First-principles data

r2SCAN gives the (11-20) face of B2NP (R3m) (t_film = 7.3 Å) a surface energy γ of 0.38 J m-2.

r2SCAN gives the (100) face of InGa2AsSb2 (Imm2) (t_film = 8.6 Å) a surface energy γ of 0.54 J m-2.

PET-MAD-S 1.6 (machine-learned potential) gives the (11-20) face of FrYO2 (P63/mmc) (t_film = 3.5 Å) a surface energy γ of 0.42 J m-2.

r2SCAN predicts that the (110) face of HfNbMnCo (F-43m) (t_film = 6.5 Å) has a surface energy γ of 2.25 J m-2.

HSE06 gives the (10-10) face of Fe2Co (P-3m1) (t_film = 6.9 Å) (remark: doubtful: it includes the strain energy of another functional's geometry) a surface energy γ of 2.65 J m-2.

HSE06 gives the (110) face of Y2IrNi (Fm-3m) (t_film = 11.9 Å) (remark: doubtful: it includes the strain energy of another functional's geometry) a surface energy γ of 1.26 J m-2.

PBEsol predicts that the (100) surface of CeRh2Ge2 (I4/mmm) (6.2 Å film) has a surface energy γ of 1.79 J m-2.

PET-OMAD-S (machine-learned potential) predicts that the (001) face of Ta2Mo2C3 (C2/m) (t_film = 5.2 Å) has a surface energy γ of 2.27 J m-2.

PET-OMAD-S (machine-learned potential) predicts that the (100) face of CaRuSn (P4/nmm) (t_film = 13.5 Å) has a surface energy γ of 1.20 J m-2.

HSE06 gives the (100) face of Co8Al (I4/mmm) (t_film = 11.1 Å) (remark: doubtful: it includes the strain energy of another functional's geometry) a surface energy γ of 2.38 J m-2.

vdW-DF3-opt2 gives the (001) face of Sc3Se (Cmcm) (t_film = 8.5 Å) (remark: doubtful: it includes the strain energy of another functional's geometry) a surface energy γ of 1.57 J m-2.

HSE06 predicts that the (110) face of Mg2Au3Bi (P4/mmm) (t_film = 9.4 Å) (remark: doubtful: it includes the strain energy of another functional's geometry) has a surface energy γ of 0.62 J m-2.

r2SCAN gives the (110) face of HfWO4 (I41md) (t_film = 9.6 Å) a surface energy γ of 1.37 J m-2.

PET-OMAD-S (machine-learned potential) gives the (11-20) face of tristrontium dibismuthide (Sr3Bi2) (P-3m1) (t_film = 11.2 Å) a surface energy γ of 0.47 J m-2.

EAM (force field) predicts that the (110) face of AuAg5 (P4/mmm) (t_film = 6.1 Å) has a surface energy γ of 0.99 J m-2.

PBEsol+D3(BJ) gives the (001) face of CaMgS2 (Cmcm) (t_film = 16.4 Å) (remark: doubtful: it includes the strain energy of another functional's geometry) a surface energy γ of 0.62 J m-2.

vdW-DF3-opt1 predicts that the (010) face of Pb5SnS6 (C2/m) (t_film = 18.7 Å) (remark: doubtful: it includes the strain energy of another functional's geometry) has a surface energy γ of 0.58 J m-2.

r²SCAN+SOC predicts that the (110) face of V3Au2 (I4/mmm) (t_film = 6.5 Å) has a surface energy γ of 1.86 J m-2.

WC gives the (110) face of V3Mo (Fm-3m) (t_film = 8.5 Å) (remark: doubtful: it includes the strain energy of another functional's geometry) a surface energy γ of 2.86 J m-2.

PET-OMat-S (machine-learned potential) predicts that the (100) face of V7Cr (I4/mmm) (t_film = 8.3 Å) has a surface energy γ of 2.46 J m-2.

HSE06 gives the (001) face of ScAgSe2 (P212121) (t_film = 19.6 Å) a surface energy γ of 0.40 J m-2.

SG4 gives the (010) surface of Zr2Ti3RuN6 (C2/m) (4.6 Å film) (remark: doubtful: it includes the strain energy of another functional's geometry) a surface energy γ of 2.78 J m-2.

optB86b-vdW gives the (110) face of CaCuO2 (Cmmm) (t_film = 18.9 Å) (remark: doubtful: it includes the strain energy of another functional's geometry) a surface energy γ of 1.42 J m-2.

r2SCAN predicts that the (11-20) face of K6O2Se (P-31m) (t_film = 13.8 Å) has a surface energy γ of 0.27 J m-2.

r2SCAN gives the (010) face of Sr6Zn5Al (Cmmm) (t_film = 16.2 Å) a surface energy γ of 0.57 J m-2.

r2SCAN predicts that the (11-20) face of In5NAs3Sb (R3m) (t_film = 4.2 Å) has a surface energy γ of 0.30 J m-2.

PBEsol predicts that the (101) face of Ir2AuSi2 (I4/mmm) (t_film = 3.5 Å) has a surface energy γ of 1.93 J m-2.

PBEsol gives the (11-20) surface of LaAuZnAs2 (P3m1) (4.3 Å film) a surface energy γ of 0.66 J m-2.

LDA gives the (100) face of MnCoNi2 (I4/mmm) (t_film = 3.5 Å) (remark: doubtful: it includes the strain energy of another functional's geometry) a surface energy γ of 3.23 J m-2.

r²SCAN+rVV10 predicts that the (11-20) face of HgZn4STe4 (R3m) (t_film = 8.5 Å) has a surface energy γ of 0.30 J m-2.

PBEsol predicts that the (100) face of CrB-type vanadium monoboride (Cmcm) (t_film = 9.0 Å) has a surface energy γ of 4.81 J m-2.

PBEsol gives the (110) face of YScPd2 (P4/mmm) (t_film = 4.7 Å) a surface energy γ of 1.14 J m-2.